BHF2* → BF2* + H* on Mo(321) by harmonic transition-state theory on RPBE//rev-vdW-DF2 → log10 of the rate constant of the forward reaction in s⁻¹ at 200 °C 13.0, log10 of the rate constant of the forward reaction in s⁻¹ at 300 °C 13.1, log10 of the rate constant of the forward reaction in s⁻¹ at 400 °C 13.1, log10(k_rev/s⁻¹) at 300 °C, per site at unit coverages 10.1, log₁₀ of the surface reaction probability per collision from the gas phase at 300 °C 0.0
reaction SiH2Cl2* → SiHCl2* + H* on Si-terminated CoSi2(111) precovered with 5.4 SiCl per nm², cell cross-section 1.12 nm^2 by harmonic transition-state theory on optB88-vdW//rev-vdW-DF2 (remark: the same calculation in rev-vdW-DF2 missed its lab check on clean surfaces' barriers) → log10 of the rate constant of the forward reaction in s⁻¹ at 200 °C 3.4, log10 of the rate constant of the forward reaction in s⁻¹ at 300 °C 4.9, log10 of the rate constant of the forward reaction in s⁻¹ at 400 °C 6.0, log10(k_rev/s⁻¹) at 300 °C, per site at unit coverages 4.4, log10(reaction probability per collision from the gas) at 300 °C, site blocking by the layer ignored -5.2
CH3CH(CH)OH* → CH3CH(C)OH* + H* on Co(0001) by harmonic transition-state theory on rev-vdW-DF2 (remark: this method missed its lab check on barriers) → log10 of the rate constant of the forward reaction in s⁻¹ at 200 °C 11.9, log10 of the rate constant of the forward reaction in s⁻¹ at 300 °C 12.2, log10 of the rate constant of the forward reaction in s⁻¹ at 400 °C 12.4, log10(k_rev/s⁻¹) at 300 °C, per site at unit coverages 7.8
reaction TiCl4* + SiI3* → TiCl3* + SiClI3* on Si-terminated C49-TiSi2(021) (axes a < c < b) by harmonic transition-state theory on rev-vdW-DF2 (remark: this method missed its lab check on barriers; the surface itself rearranges; an adsorbate has partly split; close to its periodic image, so may depend on the cell's size; DFT didn't follow the whole path) → log10 of the forward reaction rate per site in s⁻¹ at unit coverages and 200 °C 9.0, log10 of the forward reaction rate per site in s⁻¹ at unit coverages and 300 °C 9.5, log10 of the forward reaction rate per site in s⁻¹ at unit coverages and 400 °C 9.8